With transition-state theory on HSE06-D3(BJ)//r2SCAN+rVV10, we obtain for the reaction O-Si(SiCl3)Cl2* + NH3 → O-SiCl2(NH2)* + SiHCl3 (co-reactant's ligand exchange; following O-H* + Si2Cl6 → O-Si(SiCl3)Cl2* + HCl; the grafted Si is bonded to one O of the surface; SiCl3 = trichlorosilyl) on SiO2(101) (α-cristobalite, 4.9 single silanols/nm²) (1.63 nm² supercell) (remark: r2SCAN+rVV10 missed its lab check on barriers) a log10 of the rate of crossing the barrier in s⁻¹ (from the gas at 1 Torr, per free site, 100 °C) of -5.9, a log10 of the rate of crossing the barrier in s⁻¹ (from the gas at 1 Torr, per free site, 200 °C) of -4.4, a log10 of the rate of crossing the barrier in s⁻¹ (from the gas at 1 Torr, per free site, 300 °C) of -3.5, a log10 of the rate of crossing the barrier in s⁻¹ (from the gas at 1 Torr, per free site, 400 °C) of -2.8, a log10 of the rate constant of crossing the barrier in s⁻¹ (from the adsorbed state, 100 °C) of -1.8 and a log10 of the rate constant of crossing the barrier in s⁻¹ (from the adsorbed state, 200 °C) of 1.3.

With transition-state theory on HSE06-D3(BJ)//r2SCAN+rVV10 with a ωB97M-V cluster correction, we obtain for the etch step (*Ge)GeH(OH)2 + HF(g) → *GeH + GeHF(OH)2(g) (HF breaking the last Ge-Ge back bond) on (111)-oriented germanium in which every top surface atom carries one H atom (1.25 nm² surface cell) (remark: r2SCAN+rVV10 missed its lab check on barriers) a log10 of the rate of crossing the barrier in s⁻¹ (from the gas at 1 Torr, per free site, 25 °C) of -23.4, a log10 of the rate of crossing the barrier in s⁻¹ (from the gas at 1 Torr, per free site, 250 °C) of -12.2, a log10 of the rate of crossing the barrier in s⁻¹ (from the gas at 1 Torr, per free site, 600 °C) of -6.2, a log10 of the rate constant of crossing the barrier in s⁻¹ (from the adsorbed state, 25 °C) of -20.0, a log10 of the rate constant of crossing the barrier in s⁻¹ (from the adsorbed state, 250 °C) of -5.9 and a log10 of the rate constant of crossing the barrier in s⁻¹ (from the adsorbed state, 600 °C) of 1.7.